Formula & System & Theory & Remark & Result \\
\hline
the reaction Ti(C6H6)2* → Ti(cyclo[CCHCHCHCHCH])(C6H6)* + H* on Si-terminated C54-TiSi2(111) precovered with 13.2 H per nm² & 1.82 nm² cell & optB88-vdW//rev-vdW-DF2 & the same calculation in rev-vdW-DF2 missed its lab check on clean surfaces' barriers; the surface itself rearranges; the layer rearranges into a lower form than its reference; the layer has a lower arrangement that the search missed; counts from the reactant's rearranged layer; the search may have missed a lower arrangement of the layer; may include a further rebuilding of the surface & activation energy (E$_{a}$) relative to the adsorbed reactant state 1.03 eV \\
the reaction HBr* → Br* + H* on Al-terminated Al3Ti(110) precovered with 8.6 Br per nm² & 1.4 nm² cell & optB88-vdW//rev-vdW-DF2 & the same calculation in rev-vdW-DF2 missed its lab check on clean surfaces' barriers; the surface itself rearranges; the layer rearranges into a lower form than its reference; the layer has a lower arrangement that the search missed; counts from the reactant's rearranged layer; may include a further rebuilding of the surface & activation energy (E$_{a}$) relative to the adsorbed reactant state 1.00 eV \\
NH$_{3}$(ads) → NH$_{2}$(ads) + H(ads) on Mo(321) at a CH$_{2}$CHCH$_{2}$ precoverage of 2.7 nm⁻² & 1.11 nm² surface supercell & RPBE//rev-vdW-DF2 & - & activation energy (E$_{a}$) relative to the adsorbed reactant state 0.83 eV; reverse activation barrier from the separately adsorbed products 1.68 eV; TS energy shift, covered minus clean surface, gas-referenced 0.53 eV \\
surface reaction CH$_{3}$NH(ads) → CH$_{3}$N(ads) + H(ads) on ScSi(010) with mixed Sc/Si termination (c < a < b) & - & RPBE//rev-vdW-DF2 & - & activation energy (E$_{a}$) relative to the adsorbed reactant state 1.77 eV \\